DFT results

When a neutral Zn vacancy defect (Vac_Zn) (site 1 of 2) in tetragonal ordered Zr₂.₅Ti₀.₅Zn₂ [P4/mmm] (40-site supercell) is calculated with r2SCAN+SOC, the average DOS within approximately ±0.4 eV of the Fermi level is 0.846 states/eV per atom. When a Sb-on-Te substitution (Sb_Te) (site 1 of 3) in trigonal TiPt₂Se₃Te₃ [P3m1] (1/12 substitution) is calculated with r2SCAN+D3(BJ)-ATM, the substitution energy E_sub is 0.21 eV.